Calculated properties

We ran DFT (r2SCAN) on CdCr4Se8 (space group F-43m) and found that its PDOS(EF) of cadmium 4d orbitals per eV per atom of Cd is 0.011, its PDOS(EF) of chromium 3d orbitals per eV per atom of Cr is 0.18 and its PDOS(EF) of selenium 4p orbitals per eV per atom of Se is 0.21. We ran DFT (r2SCAN) on cubic Fe15Ni (space group Pm-3m) and found that its PDOS(EF) of iron 3d orbitals per eV per atom of Fe is 0.55 and its PDOS(EF) of nickel 3d orbitals per eV per atom of Ni is 0.21. When monoclinic LaRuSn2 (space group P21/m) is calculated with DFT (r2SCAN), the PDOS(EF) of lanthanum 5d orbitals per eV per atom of La is 0.37, the PDOS(EF) of lanthanum 4f orbitals per eV per atom of La is 0.076, the PDOS(EF) of ruthenium 4d orbitals per eV per atom of Ru is 0.43, the PDOS(EF) of tin 5s orbitals per eV per atom of Sn is 0.025 and the PDOS(EF) of tin 5p orbitals per eV per atom of Sn is 0.18. We ran DFT (r2SCAN) on rhombohedral CaLa2Co (space group R-3m) and found that its PDOS(EF) of calcium 3d orbitals per eV per atom of Ca is 0.68, its PDOS(EF) of lanthanum 5d orbitals per eV per atom of La is 0.89, its PDOS(EF) of lanthanum 4f orbitals per eV per atom of La is 0.073 and its PDOS(EF) of cobalt 3d orbitals per eV per atom of Co is 0.26.